Q: What does DFT-PBEsol give for the (001) facet of Ti2Sn in Cmcm (d_slab = 4.4 Å)?
A: The workfunction is 4.22 eV.

Task: estimate the SG4 result for Yb3Cu4Si4 in C2/m.
Answer: density of states N(E) averaged over approximately EF ± 0.4 eV 0.491 states/eV per atom